GGA-PBEsol run on nickelous oxide (No. 166), neutral oxygen interstitial (O_i), 28 atoms per supercell finished: cell spin magnetic moment = 0.002 μ_B, maximum local spin moment = 1.219 μ_B
r2SCANh run on actinium(III) chloride (No. 176), substitutional strontium impurity at the actinium site (Sr_Ac), x_Sr = 25% (remark: doubtful) finished: cell spin magnetic moment = 0.232 μ_B, maximum local spin moment = 0.023 μ_B
GGA-PBE run on rock-salt PbSe (Fm-3m), neutral Se-on-Pb antisite, 32-atom cell (remark: doubtful) finished: cell spin magnetic moment = 0.174 μ_B, maximum local spin moment = 0.058 μ_B
GGA-PBEsol run on Ge3Si3N8 (Pm), Ga substituting for Si (site 2 of 3), 1 in 6 (remark: doubtful) finished: cell spin magnetic moment = 0.007 μ_B, maximum local spin moment = 0.001 μ_B
BLYP run on Lu2TaNbO8 (No. 3), substitutional bromine impurity at the oxygen site (Br_O) (site 1 of 4), 1 out of 16 finished: cell spin magnetic moment = 1 μ_B, maximum local spin moment = 0.663 μ_B
GGA-PBEsol run on beta-trigermanium tetranitride, neutral vacant germanium site (Va_Ge), 42 atoms per supercell finished: cell spin magnetic moment = 4 μ_B, maximum local spin moment = 0.788 μ_B
GGA-PBE run on Cd2ZrO4 (No. 141), substitutional nitrogen impurity at the oxygen site (N_O), 1 out of 16 finished: cell spin magnetic moment = 1 μ_B, maximum local spin moment = 0.493 μ_B
r²SCAN run on matlockite-type BaFCl (P4/nmm), Te substituting for Cl, 1 in 8 finished: cell spin magnetic moment = 1.002 μ_B, maximum local spin moment = 0.455 μ_B
GGA-PBEsol run on BaSrMgTeO6 (No. 216), neutral vacant tellurium site (Va_Te), 40 atoms per supercell finished: cell spin magnetic moment = 6.002 μ_B, maximum local spin moment = 0.684 μ_B
r²SCAN run on MgCaZnO3 (No. 156), neutral vacant zinc site (Va_Zn), 24 atoms per supercell finished: cell spin magnetic moment = 2 μ_B, maximum local spin moment = 0.406 μ_B
GGA-PBEsol run on Rb3Au3Sb2 (No. 166), substitutional cobalt impurity at the gold site (Co_Au), 1 out of 12 finished: cell spin magnetic moment = 1.999 μ_B, maximum local spin moment = 1.676 μ_B
revTPSS run on MgCd2O3 (P-3m1), neutral Cd vacancy, 24-atom cell finished: cell spin magnetic moment = 2 μ_B, maximum local spin moment = 0.248 μ_B